Calculated properties

Task: estimate the PET-OMAD-S (machine-learned potential) result for ordered Sn₀.₅Ge₁.₅C (space group P3m1, trigonal) (biaxially strained by +0.8% in the (0001) plane).
Answer: lowest optical phonon at the zone centre (negative if imaginary) 76.52 cm⁻¹

Q: What does PBEsol give for B₂NP (space group I4̄2d, tetragonal) (at p = 6 GPa)?
A: The lowest optical phonon at the zone centre (negative if imaginary) is 393.0 cm⁻¹, the mean lattice thermal conductivity at 300 K is 267.7 W/(m K), the lattice thermal conductivity across the c axis at 300 K is 276.9 W/(m K), the lattice thermal conductivity along the c axis at 300 K is 249.3 W/(m K) and the mean lattice thermal conductivity at 300 K with a single isotope of each element is 289.6 W/(m K).

Q: What does r2SCAN give for zincblende beryllium selenide (space group F4̄3m, cubic) (biaxially strained by -1.2% in the (111) plane)?
A: The lowest optical phonon at the zone centre (negative if imaginary) is 498.5 cm⁻¹.

Task: estimate the HSE06 result for Cu3Au-type NbIr₃ (+3% [110] uniaxial strain).
Answer: lowest optical phonon at the zone centre (negative if imaginary) 115.7 cm⁻¹

Q: What does r2SCAN give for Ba4Mg (space group I4/m)?
A: The lowest optical phonon at the zone centre (negative if imaginary) is 42.75 cm⁻¹.

Task: estimate the PBEsol result for manganese aluminium boride MAB phase.
Answer: lowest optical phonon at the zone centre (negative if imaginary) 220.7 cm⁻¹

Task: estimate the PET-OMAD-S (machine-learned potential) result for TaVNi6 (space group Cmmm) (+3% uniaxial strain along [100], other dimensions held).
Answer: lowest optical phonon at the zone centre (negative if imaginary) 109.1 cm⁻¹

Task: estimate the PBEsol result for In₃Al₃Sb₂As₄ (space group P3m1, trigonal).
Answer: lowest optical phonon at the zone centre (negative if imaginary) 28.59 cm⁻¹

Q: What does HSE06 give for Ga₄PAsSb₂ (space group Pmm2, orthorhombic) (-0.75% [010] uniaxial strain)?
A: The lowest optical phonon at the zone centre (negative if imaginary) is 59.42 cm⁻¹.

Task: estimate the PBEsol result for CSi₃ (space group Fmm2, orthorhombic).
Answer: lowest optical phonon at the zone centre (negative if imaginary) 212.6 cm⁻¹

Q: What does PBEsol give for Sr₄ZnCdBi₄ (space group Cm, monoclinic) (biaxially strained by +3.6% in the (001) plane)?
A: The lowest optical phonon at the zone centre (negative if imaginary) is 37.91 cm⁻¹.

Task: estimate the SevenNet-0 (machine-learned potential) result for rhombohedral double perovskite Ba₂BiSbO₆ (with the lattice vectors of Sr₂BiSbO₆).
Answer: lowest optical phonon at the zone centre (negative if imaginary) 59.30 cm⁻¹

Q: What does PBEsol give for MgSnP₂O₈ (space group C2/m, monoclinic) (-1.5% biaxial strain in (100), no Poisson relaxation)?
A: The lowest optical phonon at the zone centre (negative if imaginary) is 148.7 cm⁻¹, the mean electronic relative permittivity is 3.116 and the long-wavelength refractive index (mean over directions) is 1.765.

Q: What does PBEsol give for AlBN₂ (space group R3m, rhombohedral) (biaxially strained by +2% in the (0001) plane)?
A: The lowest optical phonon at the zone centre (negative if imaginary) is 300.0 cm⁻¹.

Task: estimate the MACE-MPA-0 (machine-learned potential) result for IrPd₃Al₄ (space group P4/mmm, tetragonal).
Answer: lowest optical phonon at the zone centre (negative if imaginary) 63.60 cm⁻¹

Q: What does r2SCAN give for ordered BaSe₀.₂₅Te₀.₇₅ (space group Cmmm, orthorhombic) (biaxially strained by +1.6% in the (001) plane)?
A: The lowest optical phonon at the zone centre (negative if imaginary) is 44.38 cm⁻¹, the mean electronic relative permittivity is 5.141 and the long-wavelength refractive index (mean over directions) is 2.268.